Task: estimate the PBEsol result for CoNiSi4 (space group P4/mmm) (remark: doubtful: it includes the strain energy of another functional's geometry).
Answer: E_mix (ref. NiSi2 and CoSi2, both Fm-3m) -41.01 meV atom⁻¹